Computed values

compound & space group & method & formation energy [eV/atom] \\
\hline
SnCd$_{15}$Se$_{16}$ & Im$\bar{3}$m & B3LYP & -0.56 \\